Calculated properties

WRu3 (space group P-6m2, #187) / r²SCAN+rVV10, from the optical spectrum / Drude plasma frequency: 7.04 eV
Ba3Nb16O23 (space group Cmmm, #65) / r²SCAN, from the optical spectrum / Drude plasma frequency: 2.09 eV
cubic perovskite BaMoO3 (space group Pm-3m), wavelength: 633, thickness: 10 / PBEsol, from the optical spectrum / Drude plasma frequency: 5.51 eV
Ni6ZnSn (space group P-6m2, #187) / r²SCAN, from the optical spectrum / Drude plasma frequency: 2.57 eV
YTaB4 (space group P6/mmm, #191) / r²SCAN, from the optical spectrum / Drude plasma frequency: 4.63 eV
Sr2Rh3Ga (space group R-3m), wavelength: 1000, thickness: 10 / r²SCAN, from the optical spectrum / Drude plasma frequency: 3.87 eV
Sc4O (space group Cmce, #64) / r²SCAN+rVV10, from the optical spectrum / Drude plasma frequency: 2.21 eV
Pd3Se8 (space group R-3, #148) / r²SCAN, from the optical spectrum / Drude plasma frequency: 2.87 eV
Cu4Al (space group P213) / r²SCAN, from the optical spectrum / Drude plasma frequency: 3.96 eV
Mn5SiB2 (space group I4/mcm, #140) / r²SCAN, from the optical spectrum / Drude plasma frequency: 2.65 eV
Ti3BiTe (space group P4/nmm), wavelength: 633, thickness: 10 / r²SCAN, from the optical spectrum / Drude plasma frequency: 1.80 eV
G-phase Hf6Ni16Ge7 / r²SCAN, from the optical spectrum / Drude plasma frequency: 2.20 eV
ZrMoMn (space group Imma) / r²SCAN, from the optical spectrum / Drude plasma frequency: 3.23 eV
K2SnSb (space group Pbcm), wavelength: 633, thickness: 10 / r²SCAN, from the optical spectrum / Drude plasma frequency: 2.19 eV
Pd3Te2 (space group Cmcm) / r²SCAN, from the optical spectrum / Drude plasma frequency: 4.90 eV
Er6MnTe2 (space group P-62m, #189) / r²SCAN, from the optical spectrum / Drude plasma frequency: 1.80 eV
Sc5GeTe5 (space group C2/m, #12) / r²SCAN, from the optical spectrum / Drude plasma frequency: 2.62 eV
NdPd2Sn2 (space group P4/nmm, #129) / r²SCAN, from the optical spectrum / Drude plasma frequency: 5.07 eV
BaLa2O2 (space group I4/mmm, #139), wavelength: 555, thickness: 200 / PBEsol, from the optical spectrum / Drude plasma frequency: 2.13 eV
Ca2Cu3Ga6 (space group P-62m) / r²SCAN, from the optical spectrum / Drude plasma frequency: 4.12 eV
ZrZn (space group Pm-3m) / r²SCAN, from the optical spectrum / Drude plasma frequency: 2.04 eV
Sm2Mo2C3 (space group C2/m, #12) / r²SCAN, from the optical spectrum / Drude plasma frequency: 2.56 eV
Sn4Se4Br (space group I4/m, #87) / r²SCAN+rVV10, from the optical spectrum / Drude plasma frequency: 3.04 eV
Nd2Hg5 (space group Ibam, #72) / r²SCAN, from the optical spectrum / Drude plasma frequency: 3.02 eV
Hf2Pt3 (space group I4/mmm, #139) / r²SCAN+rVV10, from the optical spectrum / Drude plasma frequency: 4.91 eV
DyNi2In (space group Pmma, #51) / r²SCAN+rVV10, from the optical spectrum / Drude plasma frequency: 4.07 eV
U2Ga3Al (space group P6_3/mmc, #194) / r²SCAN, from the optical spectrum / Drude plasma frequency: 2.36 eV
TiSCl (space group Pmmn) / r²SCAN+D4, from the optical spectrum / Drude plasma frequency: 1.77 eV
Ir5Ge7 (space group I4mm, #107) / r²SCAN, from the optical spectrum / Drude plasma frequency: 2.53 eV
NbPtGe (space group Pnma) / r²SCAN, from the optical spectrum / Drude plasma frequency: 2.73 eV
PuVSi3 (space group P6_3/mmc, #194) / r²SCAN, from the optical spectrum / Drude plasma frequency: 1.18 eV
HgSbAs (space group P3m1, #156) / r²SCAN, from the optical spectrum / Drude plasma frequency: 5.03 eV